DFT results

Q: What does r²SCAN give for RbAlS2 (space group #40)?
A: The a is 5.803 Å, the unit-cell parameter b is 12.39 Å, the unit-cell parameter c is 7.065 Å, the D_calc is 2.308 g/cc, the mean NN distance is 2.532 Å and the minimum nearest-neighbour distance is 2.250 Å.

Q: What does PET-OMat-S (machine-learned potential) give for Pd substituting for Al in NiAs-type AlP (space group P63/mmc) (1 in 24)?
A: The energy of substitution is 0.47 eV.